DFT results

Task: estimate the r²SCAN result for Zr2CN (R-3m) (spin-orbit: if heavy).
Answer: phonon-limited resistivity at 300 K along the most conductive direction (r2SCAN, with any spin-orbit correction) 12.59 μΩ cm, maximum-to-minimum directional resistivity ratio from r2SCAN with any spin-orbit coupling correction 1.04, phonon contribution to the electrical resistivity at 77 K (Ziman formula) 0.80 μΩ cm, (1/ρ)(dρ/dT) of the phonon-limited resistivity at 300 K in r2SCAN with any SOC correction 0.475 % per K, electron transport relaxation time τtr at 300 K (Drude model, r2SCAN, incl. any SOC correction) 8.9 fs and Drude plasma frequency from r2SCAN, SOC-corrected where applicable 6.55 eV

Task: estimate the r²SCAN result for a (120)-oriented surface of GeAs (Pbam) (remark: perhaps lowered by a distortion).
Answer: surface formation energy 0.55 J/m2

Task: estimate the r2SCAN+rVV10 result for RhAsSe (P213).
Answer: magnetic moment 0.00 μB per atom

Q: What does r2SCAN+U give for Li6Mg3CrGe2O12 (Pm)?
A: The theoretical Eg (with SOC) is 2.35 eV.

Task: estimate the r²SCAN result for intermetallic MnAg3 (Cmmm).
Answer: volume 17.0 Å^3/atom

Q: What does r²SCAN give for a (122)-oriented surface of CaTa3ON5 (Ama2) (remark: may be polar)?
A: The surface formation energy is 1.58 J/m2.

Task: estimate the Boltzmann equation in r2SCAN result for TlPb6BiNiSi6O21 (R3c) (temperature: 300).
Answer: mean phonon Γ/ω (r2SCAN, 300 K) 5.6 % and wave-like tunneling fraction of the lattice thermal conductivity at 300 K calculated with r2SCAN 59 %

Q: What does HSE06 give for GaGeAsS (P-6m2)?
A: The theoretical smallest direct band-gap energy Eg,dir is 1.36 eV.